triclinic HfZr2SnO8 [P-1, No. 2]; GGA-PBEsol; mean Sn–neighbor distance (6 nearest neighbors): 2.074 Å
monoclinic SnSe2O6 [P2_1/c, No. 14]; GGA-PBEsol; mean Sn–neighbor distance (6 nearest neighbors): 2.064 Å
triclinic Sn3Pb5S2Se2Te4 [P1, No. 1]; GGA-PBEsol; mean Sn–neighbor distance (6 nearest neighbors): 3.069 Å
monoclinic Sn3CdZnSe5 [Cm, No. 8]; GGA-PBE; mean Sn–neighbor distance (6 nearest neighbors): 3.043 Å
Sn4S5Se3 [Cm]; GGA-PBEsol; mean Sn–neighbor distance (6 nearest neighbors): 2.626 Å